Calculated properties

| crystal | space group | theory | energy of mixing from MgCdTe2 and MgZnTe2 in the R3m structure [meV/atom] |
|---|---|---|---|
| Mg2ZnCdTe4 | Pm | DFT-PBEsol | 1.770 |